Calculated properties

wurtzite-type GaN with calcium substituted on 8.33% and titanium on 8.33% of the cation sites, (0001) growth plane, +2% biaxial strain, one quasi-random Ga40Ca4Ti4N48 simulation cell, free of domain walls
functional: LDA
remark: not checked against measurements
piezoelectric constant e33: 1.53 C/m²
piezoelectric constant e31: -0.22 C/m²
piezoelectric constant e15: -0.20 C/m²
piezoelectric constant e31,f of a clamped film: -0.79 C/m²